Calculated properties

- low quartz SiO2(10-10) with 7.6 vicinal silanols per square nanometre, etch step (*O)SiF3 + H2O(g) → *OH + SiF3(OH)(g) (H2O breaking the last Si-O back bond; once the site has reacted with 2 HF), lateral cell size: 1.31 nm²: HSE06-D3(BJ)//r2SCAN+rVV10 with a CCSD(T) cluster correction (remark: r2SCAN+rVV10 missed its lab check on barriers) energy barrier from the adsorbed reactants to the transition state 1.48 eV, ΔE‡ measured from the separated reactants 0.81 eV, E(TS) − E(adsorbed products) 1.39 eV
- fluorinated α-Al2O3(1-102) with 8.2 terminal and 8.2 bridging F per nm², surface O atom (bonded to 3 Al; 2.5 Å below the adsorbate-free surface's top heavy atom; one of 2 alike) beside reacted HfCl4 (split into Cl3Hf (on F) and Cl (on Al)), at a coverage of 0.82/nm²: r2SCAN ΔSCF on r2SCAN+rVV10 geometries (remark: its lab check passed, but had no case like this; the surface is metastable, as it has a lower form; other products may be lower) O 1s core ionization energy (relative to the vacuum level of the surface with no adsorbate, calibrated using one experimental peak) 540.37 eV, O 1s binding energy shift relative to the substrate peak -0.78 eV, initial-state contribution to the O 1s core-level shift relative to the substrate peak -1.15 eV, screening component of the substrate-referenced oxygen 1s binding-energy shift 0.37 eV
- Be-Hf co-doped wurtzite GaN with 8.33% Be and 8.33% Hf on the cation sites, unstressed, disorder represented by a single Ga40Be4Hf4N48 quasirandom cell: DFT-LDA (remark: the same calculation in r2SCAN+rVV10 missed its lab check) ordinary component of the high-frequency dielectric tensor, E ⊥ c 5.89, ε∞ (E ∥ c) 6.12
- gas-phase dissociation WHEt5⁺ (rearranged) → WEt5⁺ + H: ωB97M-V//ωB97X-D3(BJ) (remark: not checked against measurements) 0 K dissociation energy 2.71 eV
- InF3 (01-12) surface, reaction In(SCH3)3* → In vacancy + In(SCH3)3(g) at a top In atom (originally bonded to 6 F), in-plane supercell area: 1.17 nm2: r2SCAN+rVV10 (remark: not checked against measurements; a state may be metastable) energy change on desorption of the etch product 3.85 eV
- ferroelectric orthorhombic hafnium(IV) oxide, silicon-magnesium pair (Si_{Hf}–Mg_{Hf}), charge -3, spin 1/2, about C1 symmetry, nucleus: Hf with 7 O at 2.08 to 2.21 Å, 3.3 Å from the atom with the most spin: HSE (remark: the electron may be partly the host's own) Voronoi spin population of the atom 0.005 electrons, N_d↑ − N_d↓ in the atom's PAW sphere 0.004 electrons
- cyclo[CCH(O)CH2CH2CCHCHCH]_ad → CHCHCCH(O)CH2CH2CCH_ad on the (100) surface of Rh: r2SCAN+rVV10//rev-vdW-DF2 (remark: the same calculation in rev-vdW-DF2 missed its lab check) activation energy (E_a) relative to the adsorbed reactant state 0.81 eV
- hydroxylated wz-ZnO(0001) with 5.6 bridging OH per nm², reaction OH* + HCOOH → O2CH* + H2O (surface group's replacement), 1.08 nm² simulation cell: ωB97M-V//r2SCAN+rVV10 (remark: not checked against measurements; the polar slab has an unscreened field; the product isn't quite the equation's) reaction energy from separated reactants to separated products -0.99 eV, energy of the adsorbed products relative to the separated reactants, before desorption -2.07 eV, desorption energy of the gaseous product 1.08 eV
- H_O (one H on an O site) in amorphous In-W-Zn oxide with In:W:Zn = 3:1:2, site-averaged value: HSE06 (relaxed in HSE06) + transition-state theory with r2SCAN prefactors (remark: a learned potential made the glass; not checked against measurements) log10 of the rate in Hz at 100 °C for the lowest-barrier hop that takes H off a metal and into a hydroxyl, charge +1 -0.3, log10 of the rate in Hz at 250 °C for the lowest-barrier hop that takes H off a metal and into a hydroxyl, charge +1 3.5, log10 of the rate in Hz at 400 °C for the lowest-barrier hop that takes H off a metal and into a hydroxyl, charge +1 5.6
- stepped 4H-SiC(000-1) surface with bilayer steps, H-terminated except at the reaction site, reaction H(g) + CH3* → CH4(g) (abstraction by a radical) at a surface Si atom at a step's edge, neighbouring Si site occupied by H, cell area 2.62 nm²: r2SCAN+rVV10 net charge of the reacting Si atom from Bader analysis of the transition state 2.50 e, net charge of the reacting C atom from Bader analysis of the transition state -0.40 e, net charge of the reacting H atom from Bader analysis of the transition state -0.11 e
- RuAl (ruthenium monoaluminide) (Pm-3m, cubic), rhodium diffusing by the vacancy mechanism, on the Al sublattice, in a pair with one Al vacancy: PBEsol on r2SCAN geometries (remark: not checked against measurements; a lower, disordered structure isn't counted; an upper bound; activation energies built on it missed their lab check) migration energy for three-dimensional diffusion 3.89 eV, maximum saddle-point energy of the dopant-moving jumps, with the lowest dopant–vacancy pair as zero 1.77 eV
- O dangling bond (backed by one Si) with added F near the interface of SiO2 on Si(001) (model 3), 5.4 Å into the a-SiO2 from interface 1: HSE (remark: one site in one model; the passivant doesn't stay bonded at the defect; the defect moves or rebonds away from this site; this method missed its lab check) isotropic 17O hyperfine splitting constant of the atom bearing the most spin density, in the -1 charge state -42.4 MHz
- Ge (germanium) (Fd-3m, cubic), ordered substitutional alloy with Mg occupying 1/16 of the Ge sites, Ge15Mg (F-43m), uncharged cell, stretched in the [111] direction with all other strains free to relax: RPBE (remark: not checked against measurements; earlier instabilities weren't tested) tensile σ_ideal (first true-stress peak) 8.67 GPa, engineering tensile strain at peak stress 17.5 %, Δσ_ideal/σ_ideal(pure host) -20.5 %
- zinc-blende GaP (F-43m), Sb on Ga's site, charge -1, spin 1/2, about C3v symmetry, nucleus: P with 4 Ga at 2.36 to 2.37 Å, 6.65 Å from the atom with the most spin, mean of 3 alike: HSE (remark: the isotropic part lacks core polarization) ³¹P principal hyperfine coupling constant (smallest in magnitude) 27.7 MHz, ³¹P hyperfine parameter A_yy (principal value of intermediate magnitude) 28.9 MHz, ³¹P HFC A_zz (principal value of largest magnitude) 35.0 MHz
- adsorbate-free Ir(111), band of the Mo-Cl stretch of Cl bonded to Mo (one mode per cell) at the reacting site before the step MoO2Cl* → MoO2* + Cl* (earlier: MoO2Cl2 dissociates at its bond to Cl), slab model with a cell area of 1.0 nm²: GGA-PBEsol (remark: such values missed their lab check in r2SCAN+rVV10) harmonic frequency 422 cm-1
- bimolecular gas-phase abstraction step GeH3 + BCl3 → GeH3Cl + BCl2: transition-state theory with Eckart tunneling on ωB97M-V//ωB97X-D3(BJ) common logarithm of the limiting high-pressure reaction probability per collision at 100 °C -18.2, common logarithm of the limiting high-pressure reaction probability per collision at 200 °C -15.2, common logarithm of the limiting high-pressure reaction probability per collision at 300 °C -13.2, common logarithm of the limiting high-pressure reaction probability per collision at 400 °C -11.8
- a free-standing (001) film of 6 cation layers cut from polar orthorhombic (Pca21) Hf0.5Zr0.5O2, polar axis c, Hf and Zr in alternate planes, 1×2 cell, with 2 × (OH⁻ added on the positive face and H⁺ added on the negative face), doped with 1 Ca for Hf and 1 O vacancy per 53 Å² cell, dopants in the middle layers: r2SCAN+rVV10 (remark: not checked against measurements) average ECN of Ca 7.0, average length of the bonds formed by calcium 2.377 Å, mean QTAIM charge of Ca 1.60 e, d_min(Ca–V_O) 4.08 Å, mean bond-vector change far from the dopant atoms 0.10 Å
- Co(CO)3(NO)* → Co(CO)3* + NO* step on Si-terminated CoSi2(111) already holding 2.7 N(CH3)2* per nm², periodic surface cell of 1.12 square nanometres: harmonic transition-state theory on optB88-vdW//rev-vdW-DF2 (remark: the same calculation in rev-vdW-DF2 missed its lab check on clean surfaces' barriers; DFT didn't follow the whole path; may be too fast, as any rise to the separated fragments isn't counted) lg(k_fwd/s⁻¹) at 200 °C 9.6, lg(k_fwd/s⁻¹) at 300 °C 9.9, lg(k_fwd/s⁻¹) at 400 °C 10.1
- reaction RuCp2* → Ru(Cp)* + (Cp)* on Ru(10-15) precovered with 11.8 H per nm², periodic surface cell of 1.69 square nanometres: harmonic transition-state theory on rev-vdW-DF2 (remark: this method missed its lab check on clean surfaces' barriers; an adsorbate's ring lies on the surface, and has nearly left its metal; may be too fast, as any rise to the separated fragments isn't counted) lg(k_fwd/s⁻¹) at 200 °C 11.7, lg(k_fwd/s⁻¹) at 300 °C 12.0, lg(k_fwd/s⁻¹) at 400 °C 12.2
- Cu3Al (Pmmn, orthorhombic), freestanding 0.39 nm thick membrane with (010) surface orientation, made, a shorter than b, 3 atomic layers, Al/Cu-terminated on both faces, 300 K, current along [100]: RPBE on rescaled r2SCAN geometries (remark: not checked against measurements) ballistic conductance per unit width 6.35 G₀/nm, Sharvin conductance per unit area 1.25 ×10¹⁵ S/m², ballistic conductance per area normalized to the bulk value 1.23, conductivity relative to bulk at the same constant relaxation time 1.04
- a-InGaO (In:Ga = 1:1), In atom (bonded to 5 O; to 6 O without the defect; 3.68 Å from the defect) at an O vacancy with one H 3.7 Å away (charge -1; as H on metal; the missing O was bonded to 1 In and 2 Ga; the metals nearest to the vacant site are In at 1.5 Å, In at 2.0 Å, In at 2.4 Å, In at 3.3 Å and Ga at 3.3 Å): r²SCAN (remark: not checked against measurements; a learned potential made the glass; it may ionize in a larger cell; metals trap two of the electrons, and in HSE06 such forms are almost never as stable as charge +1; without the cell's charged background, about 0.2 eV higher per unit of positive charge; with the core hole its sign may differ) initial-state In 1s core-level binding energy shift relative to the In average in the defect-free film -0.24 eV, initial-state In 1s core-level shift (CLS) from the same atom's binding energy in the pristine structure -0.20 eV
- amorphous phase of LaAlO3, reaction Al-O + NH3 → Al-NH2 + H-O of one molecule with one Al-O bond, at a representative 1.81 Å Al–O bond, attacked Al coordinated by 4 O, leaving O by 2 Al and 2 La at 94°, 97° and 158° to the bond: PBE0-D3(BJ) on r2SCAN+rVV10 geometries (remark: barely checked against measurements; a learned potential made the glass; other bonds change too; probably about 0.2 eV too low, to judge by coupled cluster on molecules; the search is unsure in glasses with a metal; the attacked bond doesn't fully break) transition-state energy relative to the gas-phase molecule and pristine glass 1.89 eV
- InGaZnO4:Sb (R3m, 25% substitution on the Ga site, [Sb] = 3.1×10²¹ cm⁻³), periodically doped crystal, Ga and Zn segregated by layer, neutral dopants in a C_s configuration, cell held at the pristine r2SCAN size and shape, no spin-orbit interaction: LAK on r2SCAN geometries (remark: not checked against measurements; one dopant per cell can't show mixed charge states) host-band free-carrier density normalised to the dopant density 0.00
- the gas-phase protolysis SiH3N(CH3)2 + CH3CH(CH3)OH → SiH2(N(CH3)2)(OCH(CH3)2) + H2: ωB97X-D3(BJ) ΔS‡ (298 K, 1 bar, singlet path, vs. separated reactants) -189.5 J/(mol K), zero-point energy correction to the activation enthalpy from separated reactants (singlet pathway) -3.5 kJ/mol
- MgO (magnesium monoxide), vacancy-lithium pair (V_{O}–Li_{Mg}), charge 0, spin 1/2, about C4v symmetry, nucleus: Mg with 5 O at 2.04 to 2.12 Å, 3.12 Å from the atom with the most spin, mean of 4 alike: HSE (remark: the isotropic part lacks core polarization) ²⁵Mg HFC principal component A_ii (smallest in magnitude) -11.5 MHz, ²⁵Mg principal hyperfine coupling constant of intermediate magnitude -11.5 MHz, ²⁵Mg principal hyperfine coupling constant of largest magnitude -15.9 MHz
- amorphous GeO2, reaction Ge-O + NH3 → Ge-NH2 + H-O of one molecule with one Ge-O bond, mean over 3 typical bonds: r2SCAN+rVV10 (remark: barely checked against measurements; a learned potential made the glass; probably about 0.2 eV too low, to judge by coupled cluster on molecules; at some sites the attacked bond doesn't fully break; a higher saddle may lie on the way; at some sites it includes a lasting rearrangement of the glass; at some sites a higher saddle may lie on the way) transition-state energy relative to the gas-phase molecule and pristine glass 0.81 eV
- rutile SnO2 (P42/mnm), Ir on Sn's site, charge +1, spin 1, about D2h symmetry, nucleus: Sn with 6 O at 2.05 to 2.09 Å, 3.21 Å from the atom with the most spin, mean of 2 alike: PBEsol on HSE06 geometries (remark: the isotropic part lacks core polarization) Fermi contact term of the ¹¹⁹Sn hyperfine interaction 90.2 MHz, anisotropic ¹¹⁹Sn hyperfine coupling constant b (A∥ = a + 2b) 0.90 MHz
- a shorted capacitor of wurtzite Al0.67Sc0.33N (0001) between Mo(110) electrodes, 8 cation planes thick, ordered alloy with zigzag chains of the rarer cation, bcc Mo strained to fit the film, abrupt single-domain model, with Nb in place of the metal of the electrode's first plane at its top interface, at the top electrode: TASK on r2SCAN+rVV10 geometries (remark: the same calculation in r2SCAN+rVV10 missed its lab check; includes any change in the interface's bonding) electron barrier change ΔΦ_n upon polarization switching (away from the electrode minus toward it) -0.77 eV
- InGaZnO4 (indium gallium zinc oxide) (P2/m, monoclinic), vacancy-tin pair (V_{Zn}–Sn_{Ga}), cation-ordered structure, total magnetic moment 1 μB for q = 0 and 0 μB for q = -1: HISS (remark: one charge is never the lowest (negative U); from an extrapolated curve; such barriers missed their lab check, and real ones can be far lower) classical hole trapping barrier from configuration-coordinate potential energy curves, defect charge -1 before capture 0.01 eV
- TaN (P-62m), Sn migration by the interstitial mechanism: r²SCAN Bader charge on Sn at the saddle point 0.04 e, local magnetic moment on Sn in the transition state 0 μ_B, relaxation volume at the saddle point 24.4 Å^3, closest Sn-N contact in the saddle-point configuration 2.20 Å, closest Sn-Ta contact in the saddle-point configuration 2.42 Å
- MFM capacitor at V = 0 (film: Pca21 HfO2 (001), both electrodes: W (110)), 8 cation planes thick, bcc W strained to fit the film, abrupt single-domain model, polarization counted from cubic fluorite, with 1/2 H added for each outermost cation at its top interface, polarized away from the top interface: PBEsol with a finer k-mesh on r2SCAN+rVV10 geometries (remark: not checked against measurements; includes any change in the interface's reconstruction) hydrogenation energy of the interface relative to the stoichiometric one, referenced to H2 at 0 K, uncorrected -0.52 eV per H added
- Ti2AlC (P63/mmc), Nb migration by the interstitial mechanism: r²SCAN local magnetic moment on Nb in the transition state 0.16 μ_B, relaxation volume at the saddle point 13.6 Å^3, closest Nb-Ti contact in the saddle-point configuration 2.69 Å, closest Nb-Al contact in the saddle-point configuration 2.72 Å